DFT results

| crystal | symmetry | functional | bulk modulus [GPa] |
|---|---|---|---|
| Ba₃Ag₃In | Cmcm | DFT-r2SCAN | 30 |
| CaZnSn₂ | P4/mmm | DFT-r2SCAN | 50 |
| Ta5Nb5Si6 | Cm | DFT-r2SCAN | 212 |
| Sr₂PdAl | R3m | r²SCAN+rVV10 | 24 |
| Y₂CoNiZn | Imm2 | DFT-r2SCAN | 88 |
| La4Co3CrO12 | P-1 | r²SCAN+U | 180 |
| ScAu₈ | I4/mmm | DFT-r2SCAN | 142 |
| Sc₄SbN₃ | P6₃/mmc | DFT-r2SCAN | 153 |